First-principles data

Crystal; Space group; Theory; Hole mass (harmonic mean over directions) [m_e]
Rb2YScS4; P-3m1, trigonal; r2SCAN; 0.681